First-principles data

Within r²SCAN, a Ga atom (neighbours O at 1.92, 1.93, 2.01 and 2.09 Å; H at 1.55 Å; nearest metal Ga at 2.87 Å; 1.55 Å from the defect) at interstitial H (charge -1; as H on metal; nearest metals Ga at 1.6 Å, Ga at 2.3 Å, Ga at 2.6 Å, Ga at 3.0 Å and Ga at 3.2 Å) in amorphous gallium zinc oxide with an atomic Ga:Zn ratio of 5:1 (remark: not checked against measurements; a learned potential made the glass; usually not the lowest form at this charge; without the cell's charged background, about 0.2 eV higher per unit of positive charge; with the core hole its sign may differ) is found to have an initial-state gallium 1s core-electron binding energy minus its mean value in the film without defects of -0.27 eV and a Ga 1s binding energy shift in the initial-state approximation, relative to the same atom without the defect of -0.50 eV.